First-principles data

SrCa4CdSe6 in C2/m, -3.6% biaxial strain in the (010) plane by mBEEF -> V/N 25.9 Å³ per atom